First-principles data

LaCoSnN (space group P4/nmm) by r²SCAN -> cell volume per atom 18 A^3/atom
Mg₂AlBiO₆ (space group R3) by MACE-MPA-0 (machine-learned potential) -> formation energy from the elements -2.2 eV atom⁻¹
MnCoZrSi₂ (space group I-4m2) by HSE -> net magnetic moment μ 0.9 μB per atom
CaPbSn₄ (space group Immm) by PET-OMat-S (machine-learned potential) -> cell volume per atom 29 A^3/atom
NpCo₂ (space group Fd-3m) by PBEsol+SOC -> D(E) averaged from about 0.2 eV below to about 0.2 eV above EF 2.388 states/eV per atom
Rh₄Pt₆Ni₂CuAu₃ (space group P1) by GGA-PBEsol -> mass density 17.09 g cm⁻³, average nearest-neighbor distance ⟨dNN⟩ 2.625 Å, lattice constant a 4.722 Å, b 5.456 Å, c-axis length 9.794 Å, mean bond length between the Rh site and its 12 nearest neighbours 2.683 Å
TiMoHfO9 (space group P4mm) by r²SCAN -> net magnetic moment μ 0.3 μB per atom
Ca₂AlNbO₆ (space group Fm-3m) by vdW-DF2 -> lowest zone-centre optic mode frequency (negative when imaginary) -197.8 cm⁻¹
Rh₂Pt₄In₇Sn (space group Pm), -1.6% uniaxial strain along [100] by HSE -> D(E) averaged from about 0.4 eV below to about 0.4 eV above EF 0.380 states/eV per atom
NaBiTi₂O₆ (sodium bismuth titanate) (space group C2/m) by HSE (remark: doubtful) -> CBM effective mass 1.36 m0
VNiSi₃ (space group Cmmm) by r²SCAN+rVV10 -> formation energy from the elements -0.2 eV atom⁻¹
Al₅P₂AsSb₂ (space group Cm) by HSE -> formation energy from the elements -0.5 eV atom⁻¹